Calculated properties

| Formula | Space group | System | Method | Result |
|---|---|---|---|---|
| KLaTi2O6 | P4/mmm | - | PBE | a 3.931 angstrom; unit cell dimension c 7.882 angstrom |
| C16 Zr2Rh | - | (101) surface plane, t_film = 6.3 Å | r²SCAN+SOC | density of states within about 0.2 eV of the Fermi energy 1.206 states/eV per atom |
| Zn4CdHgS6 | Pm | - | MACE-MPA-0+D3(BJ) (machine-learned potential) | v_t (polycrystal) 2.156 km/s; Debye characteristic temperature from elastic data 260.1 K |
| MnFe5 | P2/m | (100) surface, 7.2 Å film | PET-OMat-S (machine-learned potential) | surface energy per unit area 2.77 J/m^2 |